{"compound": "Ge2Nb3(2 2 1) surface", "space_group": "P4/mbm", "method": "r2SCAN meta-GGA", "electron work function [eV]": 4.27}
{"compound": "Lu3Ni8Al", "space_group": "P63/mmc", "system": "(0001) surface, no spin", "method": "r2SCAN meta-GGA", "electron work function [eV]": 3.29}